Calculated properties

Q: What does HSE06 (relaxed in HSE06) give for O at an interstitial site in amorphous In-Ga oxide (In:Ga = 1:1 at. ratio) (site whose relaxed q = 0 state is a peroxy group, bonds in Å: first O to Ga 1.91 and In 2.38, second O to In 2.12 and 2.13) (remark: a learned potential made the glass; not checked against measurements, and a related check on crystals missed; one site in one model)?
A: The (0/-) charge transition level below the CBM is 0.34 eV, the (-/2-) charge transition level below the CBM is 1.12 eV, the (0/2-) charge transition level above the VBM is 1.91 eV, the (0/-) charge transition level above the VBM is 2.30 eV and the (-/2-) charge transition level above the VBM is 1.53 eV.